DFT results

Within r2SCAN, 27R-SiC (space group R3m) is found to have a static dielectric constant κ of 9.9. When SiC (phase not stated, 6-layer polytype) is measured, the static permittivity is 9.7 (given for both 3C and 6H polytypes).
KInO2 (space group P-3m1, trigonal) was studied in PBEsol, where its static dielectric constant κ equals 11.1.